First-principles data

Q: What does DFT-r2SCAN give for the Ni<sub>2</sub>Co<sub>5</sub>Fe(100) surface [No. 139] (3.5 Å slab)?
A: The work function is 4.48 eV.

Task: estimate the DFT-HSE06 result for a V<sub>Sc</sub><sup>0</sup> center in FeScBa<sub>2</sub>O<sub>6</sub> [No. 225] (40 atoms/cell) (remark: not the ground state).
Answer: calculated widest gap near the Fermi level 0.984 eV, calculated gap between filled and empty levels 0.000 eV, net spin moment of the cell 15 μB and largest spin moment on one atom 2.758 μB

Task: estimate the DFT-HSE06 result for the ordered Cd<sub>0.2</sub>Hg<sub>0.4</sub>Zn<sub>0.4</sub>S(11-20) surface [No. 160] (4.0 Å slab).
Answer: surface energy 0.21 J/m²

Task: estimate the r²SCAN+rVV10 result for a Sr<sub>Pb</sub> center in PbAuNaTe<sub>2</sub> [No. 2] (sublattice concentration 1/6).
Answer: substitution energy -3.02 eV

Q: What does DFT-r2SCAN give for the Ti<sub>2</sub>HfN<sub>2</sub>(010) surface [No. 71] (6.1 Å slab)?
A: The mean distance to the nearest neighbour is 2.077 Å, the distance between the film's outermost nuclei is 4.353 Å and the shortest distance between two atoms is 1.990 Å.

Q: What does HSEsol give for CoZnO2 [Pc]?
A: The largest spin moment on one atom is 2.428 μB.

Q: What does rev-vdW-DF2 give for the (110) surface of YSc4 [I4/mmm] (4.7 Å film)?
A: The work function is 2.89 eV.

Task: estimate the DFT-r2SCAN result for a P<sub>N</sub> center (site 3 of 3) in Ti<sub>6</sub>CN<sub>5</sub> [No. 164] (sublattice concentration 1/20).
Answer: lattice constant a 3.026 Å, lattice constant c 14.87 Å, mean distance from the doped site to its 6 nearest neighbours 2.306 Å and change in volume per atom 2.510 %

Q: What does DD-RSH-CAM give for ordered W<sub>0.5</sub>Mo<sub>0.5</sub>S<sub>0.5</sub>Se<sub>1.5</sub> [No. 11]?
A: The calculated widest gap near the Fermi level is 1.483 eV and the calculated gap between filled and empty levels is 1.483 eV.

Q: What does rev-vdW-DF2 give for the Al<sub>4</sub>Cu<sub>2</sub>Ti(11-20) surface [No. 160] (7.0 Å slab)?
A: The density of states within about 0.2 eV of the Fermi level is 0.568 states/eV per atom.

Q: What does DFT-HSE06 give for Sn<sub>5</sub>Ge<sub>2</sub>Si<sub>5</sub> [No. 156]?
A: The density of states within about 0.4 eV of the Fermi level is 0.037 states/eV per atom.

Task: estimate the MS0 result for an Y<sub>W</sub> center in 2H-WS<sub>2</sub> (sublattice concentration 1/8) (remark: doubtful: it includes the strain energy of another functional's geometry).
Answer: substitution energy 1.07 eV